DFT results

CdSn3O4 [P21/m], neutral O vacancy (site 4 of 4), 32-atom cell, from the pure elements / HSE06 (remark: doubtful: it includes the strain energy of another functional's geometry) / energy of formation: 3.84 eV
Nb4VC2N3 [No. 38], neutral vanadium vacancy (Vac_V), 50-atom supercell, referenced to the pure elements / r2SCAN / energy of formation: 4.56 eV
YCoBN [P4/nmm], neutral Y vacancy, 32-atom cell, from the pure elements / PBEsol / energy of formation: 5.95 eV
Ge3Si7 [I-4m2], neutral Si vacancy (site 4 of 4), 50-atom cell, Si-rich / r²SCAN+rVV10 / energy of formation: 3.06 eV
Sc2Ir5B4 [Fmmm], neutral Ir vacancy (site 2 of 3), 33-atom cell, from the pure elements / r2SCAN / energy of formation: 2.57 eV
HfTi2SiO8 [No. 3], neutral Ti vacancy (V_Ti) (site 1 of 2), 24-atom supercell, referenced to the pure elements / r2SCAN / energy of formation: 15.14 eV
Sr6Ga5N [No. 167], neutral Ga vacancy (V_Ga) (3-fold site), 24-atom supercell, referenced to the pure elements / PBEsol / energy of formation: 1.49 eV
Sr9CaSi6 [No. 12], neutral Si self-interstitial (Si_i), 32-atom supercell, referenced to the pure elements / vdW-DF2 (remark: doubtful: it includes the strain energy of another functional's geometry) / energy of formation: 1.11 eV
La2Ni3P4 [No. 115], neutral P vacancy (V_P) (3-fold site), 36-atom supercell, referenced to the pure elements / PBEsol / energy of formation: 2.28 eV
NbMo3Se6Te2 [P3m1], neutral Mo vacancy (site 2 of 3), 36-atom cell, from the pure elements / HSE06 (remark: doubtful: it includes the strain energy of another functional's geometry) / energy of formation: 4.67 eV
CoPd2Ni9 [No. 123], neutral Pd vacancy (V_Pd), 48-atom supercell, referenced to the pure elements / PBEsol / energy of formation: 1.74 eV
AsP3 [R3], neutral H interstitial, 36-atom cell, As-rich / LDA (remark: doubtful: it includes the strain energy of another functional's geometry) / energy of formation: 0.61 eV
MgCd5Te6 [P-4m2], neutral Mg-on-Cd antisite (site 1 of 3), 24-atom cell, from the pure elements / PBEsol / energy of formation: -0.88 eV
CrMn2C [No. 63], neutral Mn vacancy (V_Mn), 24-atom supercell, referenced to the pure elements / PBEsol / energy of formation: 2.31 eV
Cs4Ag2PBi [No. 38], neutral Ag vacancy (V_Ag), 32-atom supercell, referenced to the pure elements / HSE06 (remark: doubtful: it includes the strain energy of another functional's geometry) / energy of formation: 1.46 eV
La2Ni4GeSi3 [No. 115], neutral La vacancy (V_La), 30-atom supercell, referenced to the pure elements / SevenNet-l3i5 (machine-learned potential) / energy of formation: 3.81 eV
Sc3RuGa3Ge2 [P31m], neutral Sc interstitial, 54-atom cell, from the pure elements / r2SCAN / energy of formation: 2.84 eV
HfZr2TiS8 [No. 8], neutral antisite Hf on the Zr sublattice (Hf_Zr) (site 2 of 2), 24-atom supercell, referenced to the pure elements / r2SCAN (remark: doubtful: it includes the strain energy of another functional's geometry) / energy of formation: -0.11 eV
Zr5In3 [No. 193], neutral antisite In on the Zr sublattice (In_Zr) (8-fold site), 32-atom supercell, Zr-rich conditions / r2SCAN / energy of formation: 1.53 eV
TiBr2I [Amm2], neutral O interstitial, 32-atom cell, from the pure elements / r²SCAN+D3(BJ) / energy of formation: -2.26 eV
HfTiSi [No. 157], neutral Si vacancy (V_Si) (next to 6 Hf and 3 Ti), 27-atom supercell, referenced to the pure elements / PBEsol / energy of formation: 4.24 eV
Hf2IrAl3 [R-3m], neutral Hf-on-Al antisite, 24-atom cell, from the pure elements / PBEsol / energy of formation: 1.26 eV
Mg2Sn2GeO8 [C2/m], neutral O vacancy (next to 1 Ge), 26-atom cell, from the pure elements / HSE06 / energy of formation: 4.65 eV
TaNbMoAl9 [Cm], neutral Nb-on-Al antisite (next to 8 Al, 2 Mo and 2 Ta), 36-atom cell, from the pure elements / r²SCAN+rVV10 (remark: doubtful: it includes the strain energy of another functional's geometry) / energy of formation: 0.84 eV